Simulation summary

kesterite Cu2ZnGeS4 (space group I-4), Na substituting for Ge, 1 in 4; PBEsol+DMFT; largest local d moment surviving at long times in the paramagnet 0.005 Bohr magnetons; largest instantaneous d-shell magnetic moment 0.219 Bohr magnetons
Ag2 Ca4 Ga1 (space group R-3m, no. 166); LDA (remark: doubtful: it includes the strain energy of another functional's geometry); formation enthalpy -0.30 eV/atom
As1 Pt1 Sb1 (space group P21/c, no. 14), (100)-oriented surface, 12.5 Å film; BEEF-vdW; density of states within about 0.2 eV of the Fermi energy 0.321 states/eV per atom
Pb3Ti2SnO9 (space group Pmm2); HSEsol; calculated max. energy gap near EF 3.166 eV; calculated energy gap between occupied and unoccupied states 3.166 eV
Co1 Ni1 Si4 (space group Pmmn, no. 59), Al_{Co} defect, 1 in 4; PBEsol; energy of substitution 3.96 eV
Au1 Se3 Sr1 Y1 (space group P21/m, no. 11), (010)-oriented surface, 6.1 Å film; optB88-vdW; IP 4.69 eV
Ag2 Ba1 Se2 Si1 Te2 (space group Fmm2, no. 42), (110)-oriented surface, 14.5 Å film; r2SCAN; surface energy γ 0.22 J m⁻²
Cr1 N1 Si1 Ti1 (space group R3m, no. 160), (11-20)-oriented surface, 8.7 Å film; r2SCAN+rVV10 (remark: doubtful: it includes the strain energy of another functional's geometry); surface energy γ 1.95 J m⁻²